Computed values

When the etch step (*O)3SiH + HF(g) + NH3(g) → (*O)3SiF + H2(g) + NH3(g) (HF replacing H, with NH3 as the proton's relay) on α-cristobalite SiO2(101) with 4.9 Si-H per nm² (cell area 1.63 nm²) is calculated with r2SCAN+rVV10 (remark: the saddle covers only a later part of the step; so low a frequency is only rough), the ν_imag(TS) (lower bound) is 43 cm^-1.